DFT results

Compound	Symmetry	Theory	Result
inverse spinel NFO	Imma, no. 74	r2SCAN+U	Ni-projected ⟨ωph⟩ 234 cm-1; Fe-projected ⟨ωph⟩ 259 cm-1; O-projected ⟨ωph⟩ 447 cm-1
alpha-PbO2	Pbcn	r2SCAN	Pb-projected ⟨ωph⟩ 129 cm-1; O-projected ⟨ωph⟩ 386 cm-1